Computed values

| formula | symmetry | method | result |
|---|---|---|---|
| Au12Sn6Tl | R-3, No. 148 | r2SCAN+rVV10 | mass per unit volume 13.10 g cm⁻³; energy above the lowest-energy combination of other phases 35 meV/atom; cohesive energy per atom 3.68 eV atom⁻¹; total DOS at the Fermi energy 0.31 per eV per atom |
| CdIn4SSb4 | R3m, No. 160 | HSE06 | calculated lowest direct bandgap 0.29 eV |